| Crystal | Space group | System | Functional | Calculated energy gap [eV] | experimental value |
|---|---|---|---|---|---|
| AgCu$_4$As$_3$S$_4$ | Pm | +0.75% biaxial strain in the (001) plane | GGA-PBE | 0.0 | - |
| CaAl$_2$ZrO$_6$ | R32 | - | r²SCAN | 4.2 | - |
| beta-CsPbI$_3$ | - | - | PBE0@PBE | 2.8 | - |
| VNbN2 | P3m1 | - | LAK | 0.0 | - |
| InGaO$_3$ | R3c | -1.6% biaxial strain in the (11-20) plane | HSE06@PBE | 3.4 | unstrained InGaO3 (β-Ga2O3 type, C2/m): band gap = 3.3 eV (approximate) |
| Ca$_2$O | R$\bar{3}$m | - | vdW-DF-cx | 0.0 | - |
| Ba$_3$ZrSn$_2$O$_9$ | P4/mmm | - | r2SCAN+rVV10 | 1.8 | - |
| Ca3O2Se | P-3m1 | - | HSEsol | 2.3 | - |